formula, case, functional, remark, segregation energy from a substitutional site in bulk Ru (negative if bound) [eV]
Ar at the (10-12)[1-210] symmetric tilt grain boundary in hcp Ru, "substituting for Ru 3.4 Å from the boundary plane, one solute atom per 0.69 nm²", r²SCAN, this method missed its lab check, -1.11